C dangling bond (backed by three C, a C on a Si site of the top layer) with added NH2 near the interface of SiO2 on the polar faces of 4H-SiC (model 4), d = 1.1 Å into 4H-SiC, interface 1: SiO₂/Si-face 4H-SiC(0001); TASK (remark: one site in one model; a lower structure may be missing; the defect moves or rebonds away from this site; its depth differs with its charge; the same calculation in HSE06 missed its lab check); transition level above valence band of 4H-SiC (+1/0): 0.30 eV
near-interfacial C-site Si in the Al₂O₃/4H-SiC(0001) system, 4H-SiC (0001̄) (C face) against Al₂O₃, interface 2, 0.5 Å deep on the 4H-SiC side, O_1Si_3 site; HSE06 (remark: one site in one model; not converged with the cell's size; this method missed its lab check); transition level above valence band of 4H-SiC (+2/+1): 0.18 eV; transition level below conduction band of 4H-SiC (+2/+1): 2.95 eV; transition level above valence band of amorphous Al2O3 (+2/+1): 2.64 eV; transition level below conduction band of amorphous Al2O3 (+2/+1): 2.80 eV; transition level above valence band of 4H-SiC (+1/0): 0.54 eV; transition level below conduction band of 4H-SiC (+1/0): 2.60 eV